Calculated properties

| Formula | Space group | Functional | Remark | Formation energy [eV per atom] |
|---|---|---|---|---|
| Mg$_3$HfZr$_2$Ir$_3$In$_3$ | Imm2 | DFT-PBEsol | - | -0.5 |
| Zn$_6$Te$_5$S | Cm | HSE06+D3(BJ) | - | -0.5 |
| Cd$_3$PCl$_3$ | Pm | BEEF-vdW | - | -0.8 |
| Ru$_2$AuAl$_3$ | Cmmm | DFT-PBEsol | - | -0.7 |
| Cs3AuO | Pm-3m | DFT-PBEsol | - | -0.6 |
| Li$_2$NaAuO | P4/mmm | DFT-HSE06 | - | -1.0 |
| VPd$_7$ | Fm$\bar{3}$m | DFT-HSE06 | - | -0.3 |
| Ba$_2$SrTi$_3$O$_9$ | P3m1 | AM05 | doubtful: it includes the strain energy of another functional's geometry | -3.1 |
| LiK2BiI6 | R3 | WC | - | -1.3 |
| LaY3GePTe2 | Pm | PET-OMat-S (machine-learned potential) | - | -1.4 |
| tetragonal Rb2HgSnTe4 | I-42m | DFT (LDA) | - | -0.6 |
| BaSrZr$_2$O$_6$ | I$\bar{4}$2m | DFT-r2SCAN | - | -3.6 |